Simulation summary

Formula	Case	Theory	Remark	ΔW_sep per solute atom (Rice-Wang), solute at the most stable site of either fracture surface, negative for embrittlement [eV]	Segregation-induced change in ideal work of fracture per unit area, solute at its most stable site on either fracture surface [J m-2]
Y at the Σ5 (210)[001] symmetric tilt grain boundary in bcc Mo	one solute atom per 0.89 nm²	r²SCAN	only its sign was checked against measurements	-2.07	-0.37